First-principles data

## Mo at the Σ5 (210)[001] symmetric tilt grain boundary in fcc Ir, 1.21 solute atoms per nm²
RPBE results
remark: the same calculation in r2SCAN missed its lab check
segregation energy at the most stable site, relative to the most stable site in bulk Ir (negative = bound): -0.08 eV